Simulation summary

r2SCAN ΔSCF on r2SCAN+rVV10 geometries run on a-Al₂O₃ (7.2 F/nm²), surface Al atom (bonded to F and 4 O, and to Cl of the adsorbate; 1.8 Å below the adsorbate-free surface's top heavy atom) beside intact adsorbed SiH2Cl2, θ = 0.90 nm⁻² (remark: its lab check passed, but had no case like this; one small patch, and a learned potential made the glass; the surface is metastable, as it has a lower form; its calibration, in a metal, may not carry over) finished: core-level Al 2p3/2 binding energy (from the vacuum level of the adsorbate-free surface, calibrated to one measured line) = 81.92 eV
PBEsol ΔSCF on r2SCAN+rVV10 geometries run on dimerized Si(100) (2×1) with a monolayer of Cl, one on each dimer atom, Al atom (in C2H6Al; bonded to 2 C, and to Cl of the surface) of reacted AlMe3 (split into C2H6AlCl (with Cl from the slab, with no bond to the surface) and CH3 (on Si)), θ = 0.85 nm⁻² (remark: its lab check passed, but had no case like this; its calibration, in a metal, may not carry over; other products may be lower) finished: core-level Al 2p3/2 binding energy (from the vacuum level of the adsorbate-free surface, calibrated to one measured line) = 79.18 eV
PBEsol ΔSCF on r2SCAN+rVV10 geometries run on bare AlN (101̄0) substrate, surface Al atom (bonded to 3 N, and to C of the adsorbate; 0.2 Å above the adsorbate-free surface's top heavy atom) beside reacted SiHMe3 (split into C2H7Si (on Al and N) and CH3 (on Al)), θ = 1.08 nm⁻² (remark: its lab check passed, but had no case like this; its calibration, in a metal, may not carry over; other products may be lower) finished: core-level Al 2p3/2 binding energy (from the vacuum level of the adsorbate-free surface, calibrated to one measured line) = 77.84 eV
r2SCAN ΔSCF on r2SCAN+rVV10 geometries run on bare NiAl (110) substrate, surface Al atom (bonded to 6 Ni and 2 Al, and to Cl of the adsorbate; 0.2 Å above the adsorbate-free surface's top heavy atom; one of 2 alike) beside intact adsorbed MoO2Cl2, θ = 1.08 nm⁻² (remark: its lab check passed, but had no case like this; its calibration, in a metal, may not carry over) finished: core-level Al 2p3/2 binding energy (from the Fermi level, calibrated to one measured line) = 72.88 eV
RPBE ΔSCF on r2SCAN+rVV10 geometries run on bare RuAl (110) substrate, surface Al atom (bonded to 6 Ru and 4 Al, and to Cl of the adsorbate; level with the adsorbate-free surface's top heavy atom) beside adsorbed atomic Cl, θ = 1.00 nm⁻² (remark: its lab check passed, but had no case like this; its calibration, in a metal, may not carry over) finished: core-level Al 2p3/2 binding energy (from the Fermi level, calibrated to one measured line) = 72.35 eV